Calculated properties

We ran optB88-vdW on Sr$_{2}$AgAl (C2) and found that its computed band gap is 0.00 eV. We ran r²SCAN on Lu2ZrRh (P4/mmm) (on the lattice of Hf2ZrRh) and found that its lowest optical phonon at the zone centre (negative if imaginary) is 81.50 cm⁻¹. When NbPd$_{6}$Sn (P4/mmm) is calculated with WC, the density of states within about 0.2 eV of the Fermi level is 0.577 states/eV per atom. When CsCl$_{3}$ (R$\bar{3}$m) is calculated with LDA, the computed smallest direct gap is 2.431 eV. When TiMoCo$_{2}$ (Cmmm) is calculated with GGA-PBEsol, the density of states within about 0.2 eV of the Fermi level is 1.057 states/eV per atom, the mean Fermi velocity is 3.414 10⁵ m/s, the shear modulus (Hill average) is 68.46 GPa, the Young's modulus (Hill average) is 187.2 GPa, the Drude plasma energy (mean over directions) is 5.583 eV and the resistivity times mean free path, ρλ (mean over directions) is 6.309 10⁻¹⁶ Ω m². We ran LDA on ZnCdGeSe4 (I-4) and found that its volume is 24.8 Å³/atom. We ran r²SCAN on MoCo (P4/mmm) ((001)-plane biaxial strain: +2%, cell clamped out of plane) (remark: without LO-TO splitting) and found that its top optical phonon is 216 cm-1. When Ga$_{2}$AlB$_{2}$P$_{5}$ (R3m) is calculated with GGA-PBEsol, the elastic Debye temperature is 564.5 K. When CaNi$_{2}$Si (P6$_{3}$/mmc) is calculated with HISS, the computed band gap is 0.00 eV. We ran vdW-DF-cx on LaPtNiAl (R3m) and found that its density of states within about 0.2 eV of the Fermi level is 0.578 states/eV per atom and its mean Fermi velocity is 4.663 10⁵ m/s. We ran SCAN+rVV10 on 2H-AuAlO$_{2}$ and found that its energy of formation is -2.19 eV/atom. We ran GGA-PBEsol on Sc$_{2}$GeS (P6$_{3}$/mmc) (remark: without LO-TO splitting) and found that its top optical phonon is 312 cm-1. We ran HLE16 on Cs$_{2}$InCl$_{5}$ (I4mm) and found that its computed smallest direct gap is 4.290 eV. When Cd$_{7}$ZnSe$_{8}$ (P3m1) is calculated with r²SCAN, the mean electron mass is 0.10 m_e. We ran r²SCAN on YMnPb (P6$_{3}$/mmc) (at the lattice parameters of ScMnPb) and found that its net moment is 1.10 μB/atom. We ran r²SCAN on InTaSe$_{4}$ (P2/c) and found that its density of states within about 0.4 eV of the Fermi level is 0.129 states/eV per atom. We ran HSE on Hf$_{2}$Ir (I4/mcm) and found that its computed band gap is 0.00 eV. We ran r2SCAN+D3(BJ)-ATM on HfSn$_{3}$O$_{8}$ (P2) and found that its mean electronic relative permittivity is 4.216 and its long-wavelength refractive index (mean over directions) is 2.053. We ran r²SCAN on Fe2GaB2 (Cmmm) and found that its volume is 9.1 Å³/atom. We ran GGA-PBEsol on IrBiS (Pca2$_{1}$) and found that its mean electron mass is 0.87 m_e. When FeSi2 (I4/mcm) is calculated with PET-OMat-S (machine-learned potential) (remark: not the ground state), the lowest optical phonon at the zone centre (negative if imaginary) is 171.4 cm⁻¹. When nickel selenide (R$\bar{3}$m) is calculated with HSE, the computed band gap is 0.00 eV. When Zr2VMo2 (R-3m) is calculated with HISS, the density of states within about 0.2 eV of the Fermi level is 0.758 states/eV per atom. We ran PET-OMat-S (machine-learned potential) on Ag$_{3}$SbO$_{4}$ (P$\bar{4}$3n) (+2% strain applied along the [110] axis) (remark: without LO-TO splitting) and found that its top optical phonon is 647 cm-1.